1. a-GaSbTe (atomic ratio Ga:Sb:Te = 8:48:44): r²SCAN+rVV10 (remark: a learned potential made the glass) dens. 5.864 g/cm³, Young's modulus E 25.7 GPa, average coordination number 2.85, average nearest-neighbor bond length 2.847 Å, formation energy -0.0231 eV atom⁻¹
2. a-GeSiSbSe (atomic ratio Ge:Si:Sb:Se = 9:16:9:66): r²SCAN+rVV10 (remark: a learned potential made the glass) dens. 3.947 g/cm³, Young's modulus E 14.9 GPa, average coordination number 2.62, average nearest-neighbor bond length 2.390 Å, formation energy -0.296 eV atom⁻¹
3. a-AsSbTe (atomic ratio As:Sb:Te = 12:31:57): r²SCAN+rVV10 (remark: a learned potential made the glass) dens. 5.747 g/cm³, Young's modulus E 20.6 GPa, average coordination number 2.63, average nearest-neighbor bond length 2.828 Å, formation energy 0.0345 eV atom⁻¹
4. a-Hf28.8Al5.5O65.8: r²SCAN+rVV10 (remark: a learned potential made the glass) dens. 8.780 g/cm³, Young's modulus E 168 GPa, avg. CN of cations 6.23, average nearest-neighbor bond length 2.075 Å, formation energy -3.67 eV atom⁻¹
5. amorphous Sn52Ga31W17 oxide: r²SCAN+rVV10 (remark: a learned potential made the glass) dens. 6.358 g/cm³, Young's modulus E 118 GPa, avg. CN of cations 5.44, average nearest-neighbor bond length 1.987 Å, formation energy -1.91 eV atom⁻¹
6. amorphous Ti76Zr24 oxide: r²SCAN+rVV10 (remark: a learned potential made the glass) dens. 4.319 g/cm³, Young's modulus E 118 GPa, avg. CN of cations 5.92, average nearest-neighbor bond length 1.996 Å, formation energy -3.38 eV atom⁻¹
7. ZrB metallic glass (atomic ratio Zr:B = 67:33): DFT (r2SCAN) (remark: a learned potential made the glass) dens. 6.141 g/cm³, average coordination number 11.4, average nearest-neighbor bond length 2.894 Å, formation energy -0.250 eV atom⁻¹
8. a-GeAsSe (atomic ratio Ge:As:Se = 25:10:65): r²SCAN+rVV10 (remark: a learned potential made the glass) dens. 4.170 g/cm³, Young's modulus E 14.0 GPa, average coordination number 2.59, average nearest-neighbor bond length 2.391 Å, formation energy -0.164 eV atom⁻¹